Simulation summary

- HfCu2Si2 in I4/mmm: HSE12s density of states within about 0.4 eV of the Fermi energy 0.224 states/eV per atom
- TaNbC2 in P-6m2, B substituting for C (next to 3 Nb and 2 Ta), 1 in 16: DFT (LDA) (remark: doubtful) density of states within about 0.4 eV of the Fermi energy 0.384 states/eV per atom
- orthorhombic Ba2Au4In3Sb in C222, #21, Cd-for-In substitution (5-fold site), 1 in 9: DFT (PBEsol) density of states within about 0.4 eV of the Fermi energy 0.513 states/eV per atom
- TiNb2Ge6 in C222: DFT (r2SCAN) density of states within about 0.4 eV of the Fermi energy 0.311 states/eV per atom
- orthorhombic Fe2AgS3 in Cmce, #64: DFT (r2SCAN) density of states within about 0.4 eV of the Fermi energy 0.706 states/eV per atom
- tetragonal VPd14Ga in P4/mmm, #123, neutral Pd vacancy (site 3 of 5), 32-atom cell: DFT (r2SCAN) density of states within about 0.4 eV of the Fermi energy 1.106 states/eV per atom, spin polarization near E_F 21.90 %, net spin magnetisation per cell 1.575 μ_B, maximum local spin moment 1.740 μ_B
- Ag6InAl in P4/mmm, neutral Al vacancy, 32-atom cell: HSEsol density of states within about 0.4 eV of the Fermi energy 0.272 states/eV per atom
- Hf2Ni in I4/mcm, Cu substituting for Ni, 25% Cu: DFT (PBEsol) density of states within about 0.4 eV of the Fermi energy 1.105 states/eV per atom